Formula  Symmetry  Case  Theory  WF [eV]
CoNiSi4  R-3m  (11-20) surface, 7.5 Å film  DFT-PBEsol  5.03